{"compound": "Ti4VGa5", "space_group": "P4/mmm", "system": "(110) surface, 5.8 Å film", "method": "DFT (PBEsol)", "net spin moment [μB/atom]": 0.05}